Calculated properties

According to r2SCAN+rVV10, calibrated, BaSbO₃ [Fm-3m, #225] has a ¹²¹Sb isomer shift of -2.12 mm/s.